Simulation summary

- 4H-silicon carbide (P63mc), substitutional arsenic on the silicon site complexed with substitutional scandium on the silicon site, 4H polytype, charge +1, spin 1/2, on the hexagonal site of Si and the quasi-cubic site of Si, about Cs symmetry, nucleus: Si with 4 C at 1.87 to 1.89 Å, 4.5 Å from the atom with the most spin, mean of 2 alike: HSE06 hybrid DFT net spin on the atom (in its Voronoi cell) 0.011 electrons, net s spin on the atom (in its PAW sphere) 0.001 electrons, net p spin on the atom (in its PAW sphere) 0.006 electrons, net d spin on the atom (in its PAW sphere) 0.002 electrons
- Ta(NtBu)(NEt2)3 adsorbed on fluorinated β-Ga2O3(010), with 2.9 terminal F and 8.7 bridging F per nm², coverage 0.49 per nm², intact: r2SCAN+rVV10 (remark: the surface is metastable, as it has a lower form) shortest bond from adsorbate Ta to surface F 2.19 Å, shortest bond from adsorbate N to surface Ga 2.06 Å, largest change in Ta-N bond length on adsorption 0.213 Å, largest change in C-N bond length on adsorption 0.064 Å, largest change in C-H bond length on adsorption -0.018 Å
- hydroxylated (001) face of monoclinic-phase HfO2 bearing 7.6 bridging OH groups per square nanometer, Zn atom (in C2H5Zn; bonded to C, and to 3 O of the surface) of the adsorbed product of the step O-H* + ZnEt2 → O-ZnEt* + C2H6, coverage 0.95 per nm²: HSE06 ΔSCF on r2SCAN+rVV10 geometries (remark: its lab check passed, but had no case like this; its calibration, in a metal, may not carry over; the product may have lower forms) core-level Zn 2p3/2 binding energy (from the vacuum level of the adsorbate-free surface, calibrated to one measured line) 1026.41 eV
- silicon (100)-(2×1) with a single iodine on each dimer atom, etch step (*Si)2(*SiI)SiI → the surface without it + SiI2(g) (SiI2 leaving, with its neighbour's I), 1.18 nm² cell: HSE06-D3(BJ)//r2SCAN+rVV10 (remark: r2SCAN+rVV10 missed its lab check on barriers; for the first to leave a perfect terrace; includes the strain of a crowded layer; the saddle may be that of another motion) activation barrier 4.56 eV
- hydrogenated amorphous silicon (a-Si:H) containing 10% hydrogen (H12Si108 supercell), reaction Si-H + NH3 → Si-NH2 + H2 of one molecule with one Si-H bond, at one 1.5 Å bond picked for a low transition state, with the attacked Si bonded to H at 1.50, Si at 2.32, Si at 2.36 and Si at 2.37 Å, and the leaving H to 1 Si: r2SCAN on r2SCAN+rVV10 geometries (remark: not checked against measurements; a learned potential made the glass; some cells of the glass have a lower form) energy of the molecule beside the bond before it reacts (relative to the free gas and the empty glass) 0.12 eV
- amorphous oxide with a metal composition of In:Ga:Zn = 1:3:6, O atom (bonded to 1 In and 3 Zn; 2.56 Å from the defect) at an O vacancy (charge +2; the missing O was bonded to 1 Ga and 3 Zn; nearest metals Zn at 2.3 Å, Zn at 2.5 Å, Zn at 2.6 Å, Ga at 2.8 Å and Zn at 3.2 Å): r2SCAN meta-GGA (remark: not checked against measurements; a learned potential made the glass; includes a lasting rearrangement of the glass; without the cell's charged background, about 0.2 eV higher per unit of positive charge; with the core hole its sign may differ) initial-state O 1s binding-energy shift (relative to its element's mean in the defect-free film) 0.23 eV, initial-state O 1s binding-energy shift (relative to the same atom without the defect) 0.45 eV
- monoclinic HfO2(001) slab confined between the (001) faces of two Ti3AlC electrodes, Al atom (bonded to 1 F at 1.90 Å and 8 Ti at 2.65 to 3.16 Å; bonded to the added F; 4.1 Å into the electrode from the electrode's outer plane) at interstitial F (4.1 Å into the electrode from the electrode's outer plane) in a stack: r2SCAN ΔSCF (remark: atoms' shifts narrowly missed their lab check; one small model of the interface; the stack's own moments are left out; the frozen core made Al's shifts 12% off in test molecules) core-level Al 2p binding-energy shift (relative to the mean line inside the electrode without the defect) 0.73 eV
- the first transition state in the aqueous cleavage of the Si-O bond of Si(CH2CH2CF3)(OH)2-OSiH3 (a cluster model of a low-k film or a silane's monolayer) by acid hydrolysis with H3O⁺, 3 further explicit waters, etchant at 1 mol/L, associative path; at this point: Si-O forms and 2 H transfers: ωB97M-V/SMD//B3LYP-D4 Si-O Wiberg bond order (bond to the leaving group) 0.46, intrinsic atomic orbital charge on the central Si 1.79 e, intrinsic atomic orbital charge on the leaving O -0.87 e, Si-O Wiberg bond order (forming bond) 0.35
- amorphous Ga-Zn oxide (Ga:Zn = 1:1), O atom (neighbours Ga at 1.81 Å (which has 4 O), Ga at 1.81 Å (4 O), Zn at 2.07 Å (4 O); 3.29 Å from the defect) at an O vacancy (charge +2; the missing O was bonded to 2 Ga and 1 Zn; nearest metals Ga at 1.6 Å, Ga at 2.0 Å, Zn at 2.0 Å, Zn at 3.0 Å and Zn at 3.4 Å): r2SCAN with half a core hole (remark: such values missed their lab check; a learned potential made the glass; includes a lasting rearrangement of the glass) shift of the onset of the O K-edge absorption (relative to the same atom without the defect) -0.04 eV, shift of the centroid of the O K-edge absorption (relative to the same atom without the defect) 0.36 eV
- amorphous In-Ga-Zn oxide (In:Ga:Zn = 1:1:2), Zn atom (neighbours O at 2.03, 2.03, 2.05 and 2.15 Å; H at 1.76 Å; nearest metal Zn at 2.75 Å; 1.76 Å from the defect) at interstitial H (charge -1; as H on metal; nearest metals Zn at 1.8 Å, Zn at 1.8 Å, Zn at 2.5 Å, Zn at 2.7 Å and In at 3.0 Å): r2SCAN ΔSCF (remark: not checked against measurements; a learned potential made the glass; usually not the lowest form at this charge; without the cell's charged background, about 0.2 eV higher per unit of positive charge) core-level Zn 2p binding-energy shift (relative to its element's mean in the defect-free film) -0.23 eV
- amorphous In-Ga-Zn oxide (In:Ga:Zn = 1:4:1), Ga atom (bonded to 4 O; 2.21 Å from the defect) at an O vacancy (charge 0; the missing O was bonded to 3 Ga; nearest metals Ga at 2.2 Å, Ga at 2.3 Å, Ga at 2.3 Å, Zn at 2.8 Å and Ga at 3.1 Å): r2SCAN meta-GGA (remark: such values missed their lab check; a learned potential made the glass; includes a lasting rearrangement of the glass) quadrupole coupling C_Q of ⁷¹Ga 24.9 MHz, field-gradient asymmetry η 0.50
- amorphous Ga-Zn-O with Ga:Zn = 5:1, Ga atom (bonded to 4 O; 2.80 Å from the defect) at an O vacancy with one H 2.4 Å away (charge -1; as H on metal; the missing O was bonded to 2 Ga and 1 Zn; the metals nearest to the vacant site are Ga at 1.5 Å, Zn at 1.7 Å, Ga at 2.1 Å, Ga at 2.6 Å and Ga at 2.9 Å): r2SCAN meta-GGA (remark: not checked against measurements; a learned potential made the glass; metals trap two of the electrons; without the cell's charged background, about 0.2 eV higher per unit of positive charge; with the core hole its sign may differ) initial-state Ga 1s binding-energy shift (relative to its element's mean in the defect-free film) -0.29 eV, initial-state Ga 1s binding-energy shift (relative to the same atom without the defect) 0.01 eV
- clean amorphous InGaZnO4 surface, surface O atom (bonded to 3 Zn, and to Hf of the adsorbate; 1.6 Å below the adsorbate-free surface's top heavy atom) beside the adsorbed product of the step Hf(NMe2)3* → Hf(NMe2)2* + NMe2* (earlier: Hf(NMe2)4 dissociates at its bond to NMe2), coverage 0.86 per nm²: r2SCAN ΔSCF on r2SCAN+rVV10 geometries (remark: its lab check passed, but had no case like this; one small patch, and a learned potential made the glass; the product may have lower forms) core-level O 1s binding energy (from the vacuum level of the adsorbate-free surface, calibrated to one measured line) 535.92 eV, core-level O 1s binding-energy shift (relative to the substrate's own line) -0.12 eV, initial-state part of the O 1s shift (relative to the substrate's own line) -0.08 eV, final-state (screening) part of the O 1s shift (relative to the substrate's own line) -0.04 eV
- vacant O site in amorphous Ga–Sn–Zn oxide (Ga:Sn:Zn = 1:2:4), Fermi level at the conduction band minimum, against ½O2: HSE06 (relaxed in HSE06) (remark: a learned potential made the glass; not checked against measurements; some of its traps are shallow in r2SCAN, and may ionise in a larger cell) standard deviation over sites of the formation energy (charge 0) 0.64 eV
- orthorhombic ZrSi2 (zirconium disilicide) (Cmcm), molybdenum impurity atoms dissolved, rich limits set by the pure elements or spontaneous vacancies, ignoring other compounds: optB86b-vdW on r2SCAN geometries (remark: not checked against measurements) equilibrium activation energy of diffusion as an interstitial, from its most stable site (Zr-rich) 3.69 eV, equilibrium activation energy of diffusion as an interstitial, from its most stable site (Si-rich) 4.37 eV
- amorphous In-Zn-O with In:Zn = 1:5, Zn atom (bonded to 4 O; 2.44 Å from the defect) at interstitial H (charge +1; as a hydroxyl; nearest metals Zn at 2.3 Å, Zn at 2.4 Å, Zn at 2.8 Å, Zn at 2.8 Å and Zn at 2.8 Å): LAK on r2SCAN geometries (remark: such values missed their lab check; a learned potential made the glass) quadrupole coupling C_Q of ⁶⁷Zn -25.7 MHz